Calculated properties

Crystal, Space group, Case, Theory, Result, experimental value
SrPd2Zn3, P6/mmm, (20-21) surface, r2SCAN, WF 3.28 eV, -
Ti2VO6, P42/mnm, -, r2SCAN+U+rVV10, cell volume per atom 10.2 Å³/atom, -
Ti3O4, I4/mmm, -, r2SCAN, shear modulus 119 GPa; Young's modulus 306 GPa, -
Ag2CdSiSe3S, Cm, -, DD-r2SCANH with spin-orbit coupling, calculated band gap 1.78 eV, -
Zr6CoAs2, P-62m, "(10-10) surface, non-spin-polarized", r2SCAN, WF 3.78 eV, -
Y6B, R-3, no spin, r2SCAN, cell volume per atom 30.8 Å³/atom, -
Sc5Ir3, P63/mcm, (0001) surface, r2SCAN, E_surf 1.25 J/m2, -
Ca2TiWO6, P21/c, -, r2SCAN+U, weight fraction released as O2 in the first step 3.9 %, -
GdGaGe, I41md, -, r2SCAN, crystal density 7.89 g/cm3; energy above the lowest-energy combination of other phases 21 meV per atom; cohesive energy per atom 4.29 eV atom⁻¹; N(EF) 0.26 per eV per atom, -
Cu4CdGe2S7, Cc, -, r2SCAN, crystal density 4.56 g/cm3; energy above the lowest-energy combination of other phases 16 meV per atom; cohesive energy per atom 3.68 eV atom⁻¹, -
Ta3GeC2, P63/mmc, -, r2SCAN, bulk elastic modulus 251 GPa, -
HoPd5Si, P4/mmm, -, r2SCAN, formation energy per atom -0.87 eV atom⁻¹, -
BaSiO3, P4mm, -, r2SCAN+rVV10, formation energy per atom -2.94 eV atom⁻¹, BaSiO3 (P212121): formation enthalpy -1620.5 kJ/mol (298 K)
Y2Be2GeO7, P-421m, -, r2SCAN, calculated band gap 5.33 eV, -
MnPd5S, P4/mmm, (001) surface, "learned potential, on a structure that it relaxed and DFT didn't", "CO adsorption energy from a machine learning potential (structure relaxed with that potential, not DFT) -1.09 eV", -
NdCoH6, R-3m, -, r2SCAN+rVV10, crystal density 5.51 g/cm3; energy above the lowest-energy combination of other phases -32 meV per atom, -